First-principles data

With LAK on r2SCAN+rVV10 geometries, we obtain for Re-substituted 2H-MoS2 (P63/mmc, 12.5% of the Mo sublattice, 2.3×10²¹ dopants/cm³) (bulk layered compound, periodic impurities in the neutral charge state, lattice vectors from r2SCAN+rVV10 before doping, SOC off) (remark: not checked against measurements) an energy of the conduction valley at K relative to the band edge (undoped host) of 0.039 eV. With r2SCAN on r2SCAN+rVV10 geometries, we obtain for 2H-MoS2:Nb (P63/mmc, [Nb] = 7.7×10²⁰ cm⁻³, 4.17% of Mo sites) (bulk layered compound, periodic impurities in the neutral charge state, lattice vectors from r2SCAN+rVV10 before doping, SOC off) (remark: not checked against measurements) an energy of the conduction valley at K relative to the band edge (undoped host) of 0.064 eV and a change on doping in the energy of the conduction valley at K relative to the band edge of 0.025 eV. Calculations on 2H-MoTe2 (P63/mmc) with Ta on 12.5% of the Mo sites (1.6×10²¹ cm⁻³) (bulk layered crystal, periodic array of neutral dopants, at the undoped r2SCAN+rVV10 lattice, no spin-orbit coupling) with LAK on r2SCAN+rVV10 geometries (remark: not checked against measurements) yield an energy of the conduction valley at K relative to the band edge (undoped host) of 0.171 eV, a change on doping in the energy of the conduction valley at K relative to the band edge of 0.030 eV, a depth of the valence valley at K below the valence band edge (undoped host) of 0.025 eV and a change on doping in the depth of the valence valley at K below the valence band edge of -0.053 eV. With r2SCAN on r2SCAN+rVV10 geometries, we obtain for 2H-MoS2 (P63/mmc) with V on 12.5% of the Mo sites (2.3×10²¹ cm⁻³) (bulk layered crystal, periodic array of neutral dopants, at the undoped r2SCAN+rVV10 lattice, no spin-orbit coupling) (remark: not checked against measurements) an energy of the conduction valley at K relative to the band edge (undoped host) of 0.064 eV and a change on doping in the energy of the conduction valley at K relative to the band edge of -0.069 eV.